{"formula": "Au1 Ca4 Pd2", "sg": "R-3m, no. 166", "xc": "PET-MAD-S 1.6 (machine-learned potential)", "formation energy [eV/atom]": -0.62}
{"formula": "Cr1 Rb1 Se2 (11-20) surface", "sg": "P-3m1, no. 164", "case": "film thickness 3.8 Å", "xc": "PBEsol", "work function [eV]": 3.34}
{"formula": "Nb4W3", "sg": "R-3m", "case": "(0001) surface, 13.0 Å film", "xc": "HSE06", "calculated band gap [eV]": 0.00}
{"formula": "MgNbPt2", "sg": "P4/mmm", "case": "(110) surface, 10.1 Å film", "xc": "HSE06", "remark": "doubtful: it includes the strain energy of another functional's geometry", "surface energy [J/m2]": 2.11}
{"formula": "Ga3 O14 Sb1 Si2 Sr3", "sg": "P321, no. 150", "case": "lead incorporated on the gallium sublattice, on 1 of 6 sublattice sites", "xc": "HSE06", "substitution energy [eV]": 4.55}
{"formula": "Al1 Ga2 In1 Sb4", "sg": "P-4m2, no. 115", "case": "neutral gallium vacancy, 32-atom cell, μi = μi(pure element)", "xc": "r²SCAN+rVV10", "formation energy [eV]": 2.41}
{"formula": "ordered Zr0.75Ti0.25N", "sg": "I4/mmm, no. 139", "xc": "MGGAC", "density of states within about 0.2 eV of the Fermi level [states/eV per atom]": 0.370}
{"formula": "wolframite-type GaTaO4", "sg": "P2/c", "case": "(010) surface, 16.7 Å film", "xc": "HISS+SOC", "ionization energy [eV]": 9.46}
{"formula": "Ga2 Mn2 Si1 (0001) surface", "sg": "P-3m1, no. 164", "case": "film thickness 5.0 Å", "xc": "PBEsol", "remark": "doubtful", "density of states within about 0.2 eV of the Fermi level [states/eV per atom]": 0.906, "spin polarisation near the Fermi level [%]": -50.91}
{"formula": "As1 Cu1 O1 Pd1", "sg": "P4/nmm, no. 129", "xc": "PBEsol", "volume [Å³/atom]": 16.3}
{"formula": "Ge1 Mg2 O8 Sn2", "sg": "C2, no. 5", "xc": "AK13", "calculated band gap [eV]": 4.09}
{"formula": "Y1 Zn9 Zr2", "sg": "R-3m, no. 166", "xc": "r2SCAN", "lattice constant a [Å]": 5.250, "lattice constant c [Å]": 24.91, "density [g/cm³]": 7.204, "mean distance to the nearest neighbour [Å]": 2.673, "shortest distance between two atoms [Å]": 2.553}